Computed values

InTi5 (Cmmm); GGA-PBEsol; formation energy: -0.11 eV per atom
LaMg2As2(11-20) (P-3m1), 10.9 Å thin film; r2SCAN+SOC; calculated band gap: 0.00 eV
hexagonal Laves phase WBe2, neutral antisite W on the Be sublattice (W_Be) (site 2 of 2), 36-atom supercell; r²SCAN; density of states within about 0.4 eV of the Fermi level: 0.282 states/eV per atom
manganese(II) hexafluorotitanate (Fm-3m), O incorporated on the F sublattice (O_F), 1/24 substitution; r²SCAN; substitution energy: 2.01 eV
TaNb3C2 (Pmn21), (100) surface, 9.2 Å film; HSE06; calculated band gap: 0.00 eV
Al2ZnCu3 (Imma); GGA-PBEsol; density of states within about 0.4 eV of the Fermi level: 0.188 states/eV per atom
Zr2Hf3C2N3(110) (I4mm), 4.6 Å thin film; r²SCAN (remark: doubtful: the k-mesh, or the interpolation on it, may be too coarse); work function: 2.64 eV
3R β-CuCNS, Se incorporated on the N sublattice (Se_N), 1/13 substitution; r²SCAN (remark: doubtful: differences from other cells or methods may come from unequal k-meshes, smearings or other settings); calculated gap between filled and empty levels: 0.000 eV
Bi2BaF12 (P-1); HSE06+D3(BJ); calculated widest gap near the Fermi level: 5.401 eV; calculated gap between filled and empty levels: 4.850 eV
ZnAuMg2Ba (I4mm), neutral antisite Ba on the Mg sublattice (Ba_Mg), 25-atom simulation cell, with respect to the elemental phases; HSE06 (remark: doubtful: it includes the strain energy of another functional's geometry); formation energy: 0.89 eV
Pt3NiNb4 (Fmm2); GGA-PBEsol; volume: 15.4 Å³ per atom
Sc4CN (C2/m); SG4; density of states within about 0.4 eV of the Fermi level: 0.708 states/eV per atom
Ir2SbAsS2 (P2_1); r²SCAN; formation energy: -0.62 eV per atom
MgSe2 (C2/m), (100) surface, 9.2 Å film; r²SCAN; ionization potential: 5.48 eV
SnGeSi6 (P3m1), neutral Ge-site vacancy (V_Ge), 32-atom supercell; r²SCAN; mean outward shift of the defect site's first shell of neighbours: -0.018 Å; largest shift of a host atom: 0.261 Å
potassium tin tribromide (Cmcm); r²SCAN (remark: doubtful: it includes the strain energy of another functional's geometry); formation energy: -1.41 eV per atom
AuRuNb (Cmcm), neutral Nb-site vacancy (V_Nb), 36-atom supercell; r²SCAN; density of states within about 0.4 eV of the Fermi level: 0.493 states/eV per atom
SrGeSe3 (C2/m); r²SCAN; volume: 28.3 Å³ per atom
PtOF2, Cl substituting for F (2-fold site) in a sheet, 1 in 16; r2SCAN+D3(BJ)-ATM (remark: doubtful: the cell isn't fully relaxed); substitution energy: 1.30 eV
AgLa2F8(010) (C2/m), 16.9 Å thin film; r²SCAN; surface energy: 0.46 J/m²
Nb2TaHfS8, 2D form; r2SCAN+SOC; density of states within about 0.4 eV of the Fermi level: 0.373 states/eV per atom
Hf4C2SbAs(11-20) (P-6m2), 8.4 Å thin film; HSE06; calculated band gap: 0.00 eV
Sc4S (R-3m); GGA-PBEsol; elastic constant C33: 131.6 GPa; elastic constant C44: 23.76 GPa; Poisson's ratio (Hill average): 0.296; longitudinal speed of sound in a polycrystal: 5.719 km/s; transverse speed of sound in a polycrystal: 3.079 km/s; elastic Debye temperature: 366.0 K
NaCsPH(11-20) (P3m1), 5.1 Å thin film; HSE06; ionization potential: 2.27 eV
Ti2LaBaO6 (P4/mmm), neutral N in an interstitial position (N_i), 30-atom simulation cell, with respect to the elemental phases; GGA-PBEsol; formation energy: 2.59 eV
MoTaHf2Si2 (Pmc2_1), vanadium incorporated on the Ta sublattice, 1/4 substitution; MS-B86bl; density of states within about 0.4 eV of the Fermi level: 0.311 states/eV per atom
Ru7Nb6Ta (P-1), W incorporated on the Nb sublattice (W_Nb) (8-fold site), 1/12 substitution; PET-OMAD-S (machine-learned potential); substitution energy: 0.89 eV
Al4AuCaGe2 (R-3m), Pb incorporated on the Al sublattice (Pb_Al) (next to 1 Au and 3 Ge), 1/16 substitution; rev-vdW-DF2; density of states within about 0.4 eV of the Fermi level: 0.200 states/eV per atom
AgRhTe4(100) (P2/m), 20.5 Å thin film; r2SCAN+SOC; work function: 5.10 eV
La9Co2Sn3 (P-3m1), neutral Co vacancy, 28-atom cell; HSE06; density of states within about 0.4 eV of the Fermi level: 0.771 states/eV per atom
AgCoY4(100) (C2/c), 12.2 Å thin film; BEEF-vdW; work function: 2.95 eV
BiRhS (P2_13); HSE06; onset of strong absorption (10 per μm): 1.573 eV; reflectance at 589 nm: 50.45 %; refractive index at 589 nm: 4.611; extinction coefficient at 589 nm: 2.395; refractive index at 193 nm: 1.385; extinction coefficient at 193 nm: 2.181